DFT results

* amorphous InGaZnO4 of low density (5.53 g/cm³), In atom (with a share of the trapped electrons; neighbours O at 2.14, 2.21, 2.23 and 2.29 Å; nearest metal Zn at 2.57 Å; 1.68 Å from the defect) at an O vacancy (charge 0; the missing O was bonded to 3 In and 1 Zn; nearest metals In at 1.7 Å, Zn at 2.0 Å, In at 2.5 Å, In at 2.9 Å and In at 2.9 Å): r2SCAN (remark: such values missed their lab check, which had only other elements; a learned potential made the glass) ¹¹⁵In quadrupolar coupling constant C_Q -190 MHz, electric field gradient asymmetry parameter 0.81
* amorphous In-Ga oxide (In:Ga = 3:1), In atom (bonded to 6 O; to 5 O without the defect; 3.69 Å from the defect) at interstitial H (charge +1; as a hydroxyl; nearest metals In at 2.6 Å, In at 2.6 Å, Ga at 2.8 Å, In at 2.8 Å and In at 3.2 Å): HSE06 on r2SCAN geometries (remark: such values missed their lab check, which had only other elements; a learned potential made the glass; includes a lasting rearrangement of the glass) ¹¹⁵In quadrupolar coupling constant C_Q -451 MHz
* a-In–Ga–Zn–O with cation ratio In:Ga:Zn = 2:1:1, In atom (bonded to 6 O; 3.80 Å from the defect) at an O vacancy (charge +2; the missing O was bonded to 2 In and 1 Ga; nearest metals In at 2.2 Å, Ga at 2.9 Å, Zn at 3.2 Å, In at 3.4 Å and Ga at 3.8 Å): HSE06 on r2SCAN geometries (remark: such values missed their lab check, which had only other elements; a learned potential made the glass; the sign means little, as η is near 1) ¹¹⁵In quadrupolar coupling constant C_Q 237 MHz
* amorphous In<sub>2</sub>O<sub>3</sub> (a-In<sub>2</sub>O<sub>3</sub>), In atom (bonded to 6 O; to 5 O without the defect; 3.29 Å from the defect) at interstitial H (charge -1; as a hydroxyl; nearest metals In at 2.6 Å, In at 2.7 Å, In at 2.7 Å, In at 2.8 Å and In at 2.9 Å): LAK on r2SCAN geometries (remark: such values missed their lab check, which had only other elements; a learned potential made the glass; it may ionize in a larger cell; metals trap two of the electrons, and in HSE06 such forms are almost never as stable as charge +1) ¹¹⁵In quadrupolar coupling constant C_Q -76 MHz
* a-In–Ga–Zn–O with cation ratio In:Ga:Zn = 10:1:1, In atom (neighbours O at 2.02, 2.09, 2.10 and 2.11 Å; nearest metal Zn at 3.36 Å; 2.11 Å from the defect) at an O vacancy (charge +2; the missing O was bonded to 3 In; nearest metals In at 2.1 Å, In at 2.3 Å, In at 2.5 Å, In at 2.9 Å and In at 3.4 Å): HSE06 on r2SCAN geometries (remark: such values missed their lab check, which had only other elements; a learned potential made the glass) ¹¹⁵In quadrupolar coupling constant C_Q 578 MHz, electric field gradient asymmetry parameter 0.40
* a-In–Ga–Zn–O with cation ratio In:Ga:Zn = 3:1:2, In atom (bonded to 4 O; to 5 O without the defect; 2.46 Å from the defect) at an O vacancy holding one H (charge -1; as H on metal; the missing O was bonded to 3 In and 1 Zn; nearest metals In at 1.7 Å, In at 2.1 Å, In at 2.5 Å, In at 2.7 Å and Zn at 3.7 Å): r2SCAN (remark: such values missed their lab check, which had only other elements; a learned potential made the glass; it may ionize in a larger cell; metals trap two of the electrons, and in HSE06 such forms are almost never as stable as charge +1) ¹¹⁵In quadrupolar coupling constant C_Q -292 MHz, electric field gradient asymmetry parameter 0.81
* amorphous In-Zn oxide (In:Zn = 2:1), In atom (bonded to 6 O at 2.09 to 2.39 Å), defect-free, quenched sample 1: r2SCAN (remark: such values missed their lab check, which had only other elements; a learned potential made the glass) ¹¹⁵In quadrupolar coupling constant C_Q 262 MHz, electric field gradient asymmetry parameter 0.63
* a-In–Ga–Zn–O with cation ratio In:Ga:Zn = 4:1:1, In atom (bonded to 6 O; 2.78 Å from the defect) at an O vacancy holding two H (charge +2; as one H on metal and a hydroxyl; the missing O was bonded to 4 In; nearest metals In at 2.1 Å, In at 2.2 Å, In at 2.3 Å, In at 2.7 Å and In at 3.6 Å): r2SCAN (remark: such values missed their lab check, which had only other elements; a learned potential made the glass; includes a lasting rearrangement of the glass) ¹¹⁵In quadrupolar coupling constant C_Q 114 MHz, electric field gradient asymmetry parameter 0.31
* a-In–Ga–Zn–O with cation ratio In:Ga:Zn = 1:2:1, In atom (bonded to 5 O and 1 H; to 5 O without the defect; 1.97 Å from the defect) at an O vacancy holding one H (charge -1; as H on metal; the missing O was bonded to 1 In, 2 Ga and 1 Zn; nearest metals Zn at 1.8 Å, In at 2.2 Å, Ga at 2.4 Å, Ga at 3.1 Å and Zn at 3.4 Å): HSE06 on r2SCAN geometries (remark: such values missed their lab check, which had only other elements; a learned potential made the glass; it may ionize in a larger cell; metals trap two of the electrons, and in HSE06 such forms are almost never as stable as charge +1) ¹¹⁵In quadrupolar coupling constant C_Q 219 MHz
* amorphous indium-zinc oxide (1:1 In:Zn), In atom (bonded to 6 O; 3.38 Å from the defect) at an O vacancy (charge +2; the missing O was bonded to 4 In; nearest metals In at 2.1 Å, In at 2.3 Å, In at 2.3 Å, In at 2.6 Å and Zn at 3.0 Å): LAK on r2SCAN geometries (remark: such values missed their lab check, which had only other elements; a learned potential made the glass) ¹¹⁵In quadrupolar coupling constant C_Q 120 MHz
* amorphous indium-gallium oxide (1:1 In:Ga), In atom (bonded to 6 O; 3.98 Å from the defect) at interstitial H (charge +1; as a hydroxyl; nearest metals Ga at 2.5 Å, Ga at 2.7 Å, In at 2.7 Å, In at 2.7 Å and Ga at 2.8 Å): HSE06 on r2SCAN geometries (remark: such values missed their lab check, which had only other elements; a learned potential made the glass) ¹¹⁵In quadrupolar coupling constant C_Q 211 MHz
* a-In–Ga–Zn–O with cation ratio In:Ga:Zn = 5:1:3, In atom (bonded to 6 O; 3.31 Å from the defect) at an O vacancy (charge +2; the missing O was bonded to 2 In, 1 Ga and 1 Zn; nearest metals In at 2.3 Å, In at 2.3 Å, Zn at 2.5 Å, Ga at 2.9 Å and In at 3.3 Å): HSE06 on r2SCAN geometries (remark: such values missed their lab check, which had only other elements; a learned potential made the glass; the structure isn't a minimum in HSE06; includes a lasting rearrangement of the glass) ¹¹⁵In quadrupolar coupling constant C_Q -164 MHz